Computed values

| Compound | Symmetry | System | Functional | Volume [Å³/atom] |
|---|---|---|---|---|
| Au₃Zr | #59 | (010) in-plane biaxial strain of +1.5% | DFT-r2SCAN | 18.5 |